Computed values

According to r2SCAN+rVV10, the reaction O-H* + Hf(NMe2)4 → O-Hf(NMe2)3* + HNMe2 (Hf(NMe2)4 = tetrakis(dimethylamido)hafnium) at a full inhibitor layer of (3-aminopropyl)triethoxysilane (bound by APTES + H* → SiC7H18NO2* + C2H6O; 1.7 per nm²), less one molecule per cell, on a-HfO₂ slab with 6.7 surface OH per nm² (supercell area of 1.19 nm²) (remark: one patch of a glass that a learned potential made; the reference layer relaxed to a lower form) has a d(H–N) of the reacting pair at the TS of 1.43 Å, a d(Hf–O) of the reacting pair at the TS of 2.15 Å, a d(O–H) of the reacting pair at the TS of 1.13 Å and a d(Hf–N) of the reacting pair at the TS of 2.24 Å.
According to transition-state theory on HSE06-D3(BJ)//r2SCAN+rVV10, the reaction O-H* + Ru(tmm)(CO)3 → O-Ru(CO)3(tmm·H)* (Ru(tmm)(CO)3 = tricarbonyl(trimethylenemethane)ruthenium) at a full inhibitor layer of 1,3-diisopropylimidazol-2-ylidene (bound by IiPr + H* → C9H17N2*; 0.7 per nm²) on methyl-terminated amorphous SiO₂ with residual OH (2.8 Si-CH₃ and 1.4 OH per nm²), a model of SiOCH (1.45 nm² slab cell, gas phase at 10 Pa) (remark: not checked against measurements; one patch of a glass that a learned potential made; the slab may have a lower form; with estimated vibrations) has a lg(k/s⁻¹) for the reaction starting from the adsorbed state, 250 °C of -13.8.
At the rev-vdW-DF2//r2SCAN+rVV10 level, the reaction [C6H5FN]* + MoCl5 → Cl* + [C6H5FN]MoCl4* at a full inhibitor layer of FC6H4NH2 (bound by FC6H4NH2 → C6H5NF* + ½ H2; 2.7 per nm²) on pristine W(110) (supercell area of 1.48 nm²) (remark: not checked against measurements; from a constrained structure, not a true saddle; the adsorbed precursor is ionized, so this holds only at about one per cell) shows an activation energy from the adsorbed state of 1.00 eV.
At the r2SCAN+rVV10 level, the reaction Ru(tmm)(CO)3 → Ru(tmm)(CO)2* + CO* (Ru(tmm)(CO)3 = tricarbonyl(trimethylenemethane)ruthenium) at a full inhibitor layer of 2,2,6,6-tetramethyl-3,5-heptanedione (enol) (bound by Hthd → C11H19O2* + ½ H2; 1.7 per nm²) on TiN (100), bare (supercell area of 1.78 nm²) (remark: not checked against measurements; from a constrained structure, not a true saddle) shows an ETS relative to the separated reactants of 0.28 eV, an activation energy from the adsorbed state of 0.79 eV and a transition-state energy difference between the inhibited and uninhibited surfaces (inhibited − uninhibited, each at its best site) of 1.05 eV.
According to transition-state theory on r2SCAN+rVV10, the reaction [C8H17S]* + Ru(EtCp)2 → EtCp* + [C8H17S]Ru(EtCp) (Ru(EtCp)2 = bis(ethylcyclopentadienyl)ruthenium) at a full inhibitor layer of 1-octanethiol (bound by OctSH → C8H17S* + ½ H2; 5.7 per nm²), less one molecule per cell, on pristine Ru(0001) (1.57 nm² slab cell, gas phase at 10 Pa) (remark: not checked against measurements; a higher saddle may lie on the way; an inhibitor lifts off the surface, over an unknown barrier; from a constrained structure, not a true saddle; includes a rearrangement of the surface; the reference layer relaxed to a lower form; the top may be a constrained point on the way into the layer; with estimated vibrations) has a log10 of the prefactor of the reaction from the adsorbed state in s⁻¹ at 250 °C of 12.8 and a lg(k/s⁻¹) for the reaction starting from the adsorbed state, 250 °C of -16.3.
According to transition-state theory on r2SCAN+rVV10, the reaction [C4H9S]* + CoCp(CO)2 → [C4H9S]Co(C5H5)(CO)* + CO (CoCp(CO)2 = dicarbonyl(cyclopentadienyl)cobalt) at a full inhibitor layer of butanethiol (bound by BuSH → C4H9S* + ½ H2; 6.1 per nm²), less one molecule per cell, on bare Cu(111) (1.48 nm² cell, gas at 10 Pa) (remark: not checked against measurements; with estimated vibrations) has an Arrhenius activation energy for desorption of the gaseous product at 250 °C of 0.39 eV, a log10 of the prefactor of desorption of the gaseous product in s⁻¹ at 250 °C of 15.4 and a log10 k in s⁻¹ for the product desorption step at 250 °C of 11.6.